Crystal & Space group & System & Method & Remark & Result \\
\hline
hydroxylated m-HfO$_2$($\bar{1}$11) with 2.3 terminal and 2.3 bridging OH per nm² & - & reaction OH* + EtOH → OEt* + H2O (surface group's replacement), lateral cell size 1.31 nm² & r2SCAN+rVV10 & not checked against measurements; the barrier may be largely the molecule's release from another site; the saddle covers only part of the step & ΔE‡ relative to the adsorbed reactants 0.38 eV; transition state energy E$_{TS}$ referenced to the non-interacting reactants -1.14 eV; transition-state energy relative to the adsorbed products 0.09 eV; overall activation energy (maximum energy increase from any state to any later state, including desorption) 1.45 eV \\
rutile germanium dioxide & - & Ge-site Zn, charge -1, spin 1/2, about D2h symmetry, nucleus: Ge with 6 O at 1.84 to 1.93 Å, 2.87 Å from the atom with the most spin, mean of 2 alike & PBEsol on HSE06 geometries & not a gapped ground state in this method; the isotropic part lacks core polarization & ⁷³Ge Fermi contact hyperfine interaction 6.78 MHz; uniaxial part (A∥ − A$_{iso}$)/2 of the Ge-73 hyperfine tensor -0.17 MHz \\
fluorinated m-ZrO$_2$($\bar{1}$11) with 18.0 F/nm² & - & ligand transfer F* + BCl3 → Cl* + BFCl2, which hands Cl to a top Zr atom (originally bonded to 5 F and 3 O; already with 1 Cl in place of as many F), A = 1.33 nm² per surface cell & ωB97M-V//r2SCAN+rVV10 & not checked against measurements; the starting surface has a lower form; the surface is metastable, as it has a lower form & reactant adsorption energy before reaction (negative means binding) -0.47 eV; overall reaction energy for the lowest-energy surface structure found, separated reactants to separated products -0.07 eV \\
HfZrO4 & Pc & La on Zr's site, polar orthorhombic phase, Hf and Zr in alternate (001) planes, charge +1, spin 1, about C1 symmetry, nucleus: Hf with 7 O at 2.02 to 2.27 Å, 8.31 Å from the atom with the most spin & DD-PBE0 on HSE06 geometries & a lower, rearranged state exists; the defect's images may have set the spin's place & site spin magnetisation (Voronoi-cell integration) 0.008 electrons \\